Calculated properties

Crystal	Space group	Case	Functional	Remark	Result
a-Al2O3 with an OH site density of 7.2 sites/nm²	-	tetrakis(dimethylamido)titanium adsorbed, 1.11 nm² supercell	optB88-vdW//r2SCAN+rVV10	not checked against measurements; one patch of a glass that a learned potential made; the slab has a lower form	E_ads of the molecule (negative = bound) -1.73 eV
β-Si3N4(0001) with a NH2 coverage of 6.0 nm⁻² and a NH coverage of 6.0 nm⁻²	-	etch step (*N)2SiF2 + CH2F2(g) → (*N)SiF3 + *N(CH2F) (CH2F2 breaking the Si-N back bond; once the site has reacted with 1 HF; the site also has a dative bond to *NH2), 1.50 nm² surface cell	r2SCAN+rVV10	not checked against measurements	binding energy of the reactant on the surface before reaction (negative if bound) -0.40 eV; reaction energy with the separated reactants as the zero of energy -0.21 eV
H at the Σ11 (113)[1-10] symmetric tilt grain boundary in fcc Cu	-	solute in interstitial positions, 3.14 per nm² of boundary area	PBEsol + Landauer transport	the same calculation in r2SCAN missed its lab check on pure metals' clean boundaries	solute-induced increase in specific grain boundary resistance 0.0549 fΩ m²; AR 0.120 fΩ m²; mean electron reflectance 12.0 %; Landauer conductance divided by cross-sectional area 1.000 ×10¹⁵ S/m²
Nb	Im-3m	free-standing 0.7 nm thick (110) film, number of atomic layers N = 3	RPBE on rescaled r2SCAN geometries	this method missed its lab check on elements' work functions	workfunction ϕ 4.42 eV